First-principles data

WC gives RhPt2Zn [#12] a density of states within about 0.4 eV of the Fermi level of 0.746 states/eV per atom. DFT-r2SCAN gives Ca4Co [#221] a density of states within about 0.4 eV of the Fermi level of 0.782 states/eV per atom. r2SCAN+SOC gives HfRu2Ga [Immm] a density of states within about 0.4 eV of the Fermi level of 0.847 states/eV per atom. BEEF-vdW predicts that IrRhPt4Al6 [#139] has a density of states within about 0.4 eV of the Fermi level of 0.322 states/eV per atom. DFT (LDA) predicts that Y3PdAg2 [P4/mmm] has a density of states within about 0.4 eV of the Fermi level of 0.773 states/eV per atom. DFT-r2SCAN gives ScIn [#123] a density of states within about 0.4 eV of the Fermi level of 0.789 states/eV per atom. SCAN+rVV10 gives HfPtSe2Te2 [#8] a density of states within about 0.4 eV of the Fermi level of 0.166 states/eV per atom. DFT-PBEsol predicts that Ta2Nb3Bi [Amm2] has a density of states within about 0.4 eV of the Fermi level of 0.772 states/eV per atom, a highest zone-centre vibration of the computed cell of 217.9 cm⁻¹ and an energy of mixing from Nb5Bi and Ta5Bi in the Cmmm structure of 24.62 meV/atom. DFT-r2SCAN predicts that In5P2N2Sb [#8] has a density of states within about 0.4 eV of the Fermi level of 0.099 states/eV per atom. DFT-PBEsol predicts that ZrNbRuN3 [#182] has a density of states within about 0.4 eV of the Fermi level of 0.540 states/eV per atom, a shear modulus (Hill average) of 123.2 GPa, a Young's modulus (Hill average) of 323.3 GPa, an elastic constant C11 of 402.4 GPa, an elastic constant C12 of 209.6 GPa and an elastic constant C13 of 192.8 GPa. r2SCAN+D3(BJ) gives LiSe3S5 [#1] (remark: doubtful: this method may have relaxed the cell to another structure than the given one) a density of states within about 0.4 eV of the Fermi level of 0.173 states/eV per atom. DFT-r2SCAN predicts that Hf3TaRh4 [#8] has a density of states within about 0.4 eV of the Fermi level of 0.582 states/eV per atom, a shear modulus (Hill average) of 41.63 GPa, a Young's modulus (Hill average) of 116.5 GPa, a highest zone-centre vibration of the computed cell of 206.5 cm⁻¹, an energy of mixing from TaRh and HfRh in the P21/m structure of 14.06 meV/atom and a Poisson's ratio (Hill average) of 0.399. OFR2 predicts that Sr3HfTi2Pt6 [#65] has a density of states within about 0.4 eV of the Fermi level of 0.609 states/eV per atom and an energy of mixing from SrHfPt2 and SrTiPt2 in the P4/mmm structure of 3.831 meV/atom. DFT-r2SCAN gives TiTa3V2N6 [#155] (on the lattice of TiTa3Nb2N6) a density of states within about 0.4 eV of the Fermi level of 0.366 states/eV per atom. DFT-PBEsol predicts that Zr2SeS [Imma] has a density of states within about 0.4 eV of the Fermi level of 0.615 states/eV per atom and a highest zone-centre vibration of the computed cell of 294.4 cm⁻¹. r2SCAN-L gives Nb2Ir3Pt3 [#69] a density of states within about 0.4 eV of the Fermi level of 0.619 states/eV per atom and an energy of mixing from NbIr3 and NbPt3 in the Pm-3m structure of -2.090 meV/atom. r2SCAN+SOC predicts that La2AuZn3 [Pmm2] has a density of states within about 0.4 eV of the Fermi level of 0.774 states/eV per atom. DFT-HSE06 gives Ti2AlN [#12] a density of states within about 0.4 eV of the Fermi level of 0.325 states/eV per atom. DFT-r2SCAN predicts that ZrAuGaSn [#2] has a density of states within about 0.4 eV of the Fermi level of 0.411 states/eV per atom. r2SCAN+SOC gives TaNbW2Mo8 [P-1] (+1.2% biaxial strain in the (100) plane) a density of states within about 0.4 eV of the Fermi level of 0.471 states/eV per atom. DFT (LDA) gives Sc3RuAg2 [P4/mmm] a density of states within about 0.4 eV of the Fermi level of 0.753 states/eV per atom. DFT-r2SCAN gives Cu2GeTe3 [Cm] a density of states within about 0.4 eV of the Fermi level of 0.199 states/eV per atom. HSE12+SOC gives Ga5AlSb4As2 [#156] a density of states within about 0.4 eV of the Fermi level of 0.019 states/eV per atom. r2SCAN+SOC predicts that Y3Lu3Ru4In2 [#139] has a density of states within about 0.4 eV of the Fermi level of 0.474 states/eV per atom and an energy of mixing from Y3Ru2In and Lu3Ru2In in the P4/mmm structure of 6.843 meV/atom. vdW-DF3-opt1 predicts that LaZnAl [Imm2] has a density of states within about 0.4 eV of the Fermi level of 0.624 states/eV per atom. DFT-PBEsol gives CrRe3Fe2Al2 [#69] (remark: doubtful) a density of states within about 0.4 eV of the Fermi level of 0.961 states/eV per atom. HSE03 gives ScTeSe [P1] a density of states within about 0.4 eV of the Fermi level of 0.293 states/eV per atom and an energy of mixing from ScTe2 and ScSe2 in the Immm structure of 29.96 meV/atom. DFT-HSE06 predicts that TiIrRh2 [#123] has a density of states within about 0.4 eV of the Fermi level of 0.578 states/eV per atom and a highest zone-centre vibration of the computed cell of 274.7 cm⁻¹. DFT-HSE06 predicts that WTi5C6 [P-6m2] has a density of states within about 0.4 eV of the Fermi level of 0.230 states/eV per atom. LAK predicts that ZrTiV4Mo6 [#12] has a density of states within about 0.4 eV of the Fermi level of 1.042 states/eV per atom. WC gives Ti2CuAl9 [#164] a density of states within about 0.4 eV of the Fermi level of 0.421 states/eV per atom. DFT-HSE06 gives PdAlO2 [R-3m] a density of states within about 0.4 eV of the Fermi level of 0.075 states/eV per atom.